DFT results

Q: What does PET-OMAD-S (machine-learned potential) give for GeMo3Nb3Si [R3, No. 146]?
A: The formation energy per atom is -0.4 eV per atom.

Q: What does r²SCAN give for BaOSnSr2 [P4/mmm, No. 123]?
A: The formation energy per atom is -1.7 eV per atom.

Task: estimate the HSE result for ScCoBC [Pmc21].
Answer: formation energy per atom -0.2 eV per atom

Task: estimate the OFR2 result for Zr6Ge2N [P-31m].
Answer: formation energy per atom -0.6 eV per atom

Task: estimate the PET-OMAD-S (machine-learned potential) result for PbCdSSe [P2/m].
Answer: formation energy per atom -0.5 eV per atom

Q: What does GGA-PBEsol give for Al3Co2Ni [P4/mmm, No. 123]?
A: The formation energy per atom is -0.6 eV per atom.

Task: estimate the GGA-PBEsol result for Fe2MnPd [Fm-3m, No. 225].
Answer: formation energy per atom 0.2 eV per atom

Task: estimate the MACE-MPA-0 (machine-learned potential) result for CuNi5Si4 [P4/mmm, No. 123].
Answer: formation energy per atom -0.3 eV per atom